## low-density amorphous InGaZnO4 (5.53 g/cm³), O atom (bonded to 2 Ga and 1 Zn; 3.66 Å from the defect) at interstitial H (charge +1; as a hydroxyl; nearest metals Zn at 2.5 Å, In at 2.6 Å, In at 2.6 Å, In at 2.7 Å and Ga at 2.9 Å)
DFT-r2SCAN results
remark: not checked against measurements; a learned potential made the glass; without the cell's charged background, about 0.2 eV higher per unit of positive charge; with the core hole its sign may differ
initial-state O 1s binding energy relative to the average for oxygen in the defect-free film: 0.32 eV
O 1s BE shift (initial state only, same atom, defective minus pristine): 0.18 eV

## amorphous gallium zinc oxide with an atomic Ga:Zn ratio of 2:1, O atom (bonded to 3 Ga; 3.15 Å from the defect) at an O vacancy (charge +2; the missing O was bonded to 3 Ga; nearest metals Ga at 2.2 Å, Ga at 2.2 Å, Ga at 2.8 Å, Ga at 3.3 Å and Zn at 3.4 Å)
DFT-r2SCAN results
remark: not checked against measurements; a learned potential made the glass; includes a lasting rearrangement of the glass; without the cell's charged background, about 0.2 eV higher per unit of positive charge; with the core hole its sign may differ
initial-state O 1s binding energy relative to the average for oxygen in the defect-free film: 0.10 eV
O 1s BE shift (initial state only, same atom, defective minus pristine): 0.20 eV

## amorphous gallium zinc oxide with an atomic Ga:Zn ratio of 1:1, O atom (bonded to 1 Ga and 3 Zn; 2.66 Å from the defect) at interstitial H (charge -1; as H on metal; nearest metals Zn at 1.6 Å, Ga at 2.6 Å, Zn at 2.6 Å, Zn at 3.0 Å and Ga at 3.1 Å)
DFT-r2SCAN results
remark: not checked against measurements; a learned potential made the glass; usually not the lowest form at this charge; without the cell's charged background, about 0.2 eV higher per unit of positive charge; with the core hole its sign may differ
initial-state O 1s binding energy relative to the average for oxygen in the defect-free film: 0.39 eV
O 1s BE shift (initial state only, same atom, defective minus pristine): -0.07 eV

## amorphous In-Ga-Zn oxide (In:Ga:Zn = 1:1:2), O atom (bonded to 1 In, 1 Ga and 1 Zn; 2.81 Å from the defect) at interstitial H (charge -1; as H on metal; nearest metals Zn at 1.7 Å, In at 1.9 Å, Ga at 2.9 Å, Zn at 3.4 Å and Zn at 3.5 Å)
DFT-r2SCAN results
remark: not checked against measurements; a learned potential made the glass; usually not the lowest form at this charge; without the cell's charged background, about 0.2 eV higher per unit of positive charge; with the core hole its sign may differ
initial-state O 1s binding energy relative to the average for oxygen in the defect-free film: -0.02 eV
O 1s BE shift (initial state only, same atom, defective minus pristine): -0.38 eV